{"formula": "Li6Mg5In4Cl20", "sg": "I4/mmm", "xc": "HSE06", "theoretical electronic band gap [eV]": 4.5}
{"formula": "BiRhS", "sg": "P2_13", "xc": "HSE06", "theoretical electronic band gap [eV]": 0.9}
{"formula": "LiSr2CuH6", "sg": "Fm-3m", "xc": "HSE06", "theoretical electronic band gap [eV]": 1.6}
{"formula": "Y2NiAs2", "sg": "P6_3/mmc", "xc": "r²SCAN+rVV10", "theoretical electronic band gap [eV]": 0.0}
{"formula": "defect chalcopyrite zinc gallium telluride", "xc": "GW (G0W0@r²SCAN)", "theoretical electronic band gap [eV]": 2.1, "experiment": "band gap 1.35 eV (defect chalcopyrite, 298 K)"}
{"formula": "ordered Ge0.8Si0.2", "sg": "I4_1/a", "case": "start: r²SCAN", "xc": "GW (G0W0@r²SCAN)", "theoretical electronic band gap [eV]": 1.1, "experiment": "Ge0.8Si0.2 (alloy, Fd-3m): band gap 0.86 eV (single crystal)"}
{"formula": "zircon-type ScAsO4", "sg": "I41/amd", "xc": "HSE06", "theoretical electronic band gap [eV]": 6.0}
{"formula": "thortveitite-type indium disilicate", "xc": "HSE06", "theoretical electronic band gap [eV]": 4.7}